Computed values

Q: What does r2SCAN meta-GGA give for Mn3CoAlGe (P4mm)?
A: The total magnetic moment per atom is 2.1 Bohr magnetons per atom.

Task: estimate the r2SCAN meta-GGA result for Sc2WB6 (R-3m).
Answer: total magnetic moment per atom 0.0 Bohr magnetons per atom

Q: What does r2SCAN+rVV10 give for elpasolite Cs2NaEuF6 (remark: the magnetic order is undecided)?
A: The total magnetic moment per atom is 0.6 Bohr magnetons per atom.

Task: estimate the r2SCAN meta-GGA result for Ta4Si (C2/m).
Answer: total magnetic moment per atom 0.0 Bohr magnetons per atom

Task: estimate the r2SCAN+rVV10 result for InAlSe2 (I4/mcm).
Answer: total magnetic moment per atom 0.0 Bohr magnetons per atom

Task: estimate the r2SCAN+rVV10 result for In2GeTe4 (P-3m1).
Answer: total magnetic moment per atom 0.0 Bohr magnetons per atom

Q: What does r2SCAN+rVV10 give for Bi3GaTe6 (P-3m1)?
A: The total magnetic moment per atom is 0.0 Bohr magnetons per atom.

Task: estimate the r2SCAN+U result for Cu3B7O13 (F-43c) (remark: the magnetic order is undecided).
Answer: total magnetic moment per atom 0.1 Bohr magnetons per atom

Task: estimate the r2SCAN meta-GGA result for Ru2AgGe (P1).
Answer: total magnetic moment per atom 0.0 Bohr magnetons per atom

Task: estimate the r2SCAN+rVV10 result for AgCu2AsO4 (P-42c).
Answer: total magnetic moment per atom 0.0 Bohr magnetons per atom

Q: What does r2SCAN+rVV10 give for troilite (FeS) (P-62c)?
A: The total magnetic moment per atom is 0.0 Bohr magnetons per atom.

Task: estimate the r2SCAN meta-GGA result for Sc4B3Bi (P-6m2).
Answer: total magnetic moment per atom 0.0 Bohr magnetons per atom

Task: estimate the r2SCAN+rVV10 result for Sn2IrO6 (Pmn21) (remark: the magnetic order is undecided).
Answer: total magnetic moment per atom 0.1 Bohr magnetons per atom

Task: estimate the r2SCAN+U result for Mn2TiTcO6 (Pc).
Answer: total magnetic moment per atom 0.0 Bohr magnetons per atom

Task: estimate the r2SCAN meta-GGA result for Li4GeS4 (Pnma).
Answer: total magnetic moment per atom 0.0 Bohr magnetons per atom

Task: estimate the r2SCAN meta-GGA result for VPd6Ga (P4/mmm).
Answer: total magnetic moment per atom 0.0 Bohr magnetons per atom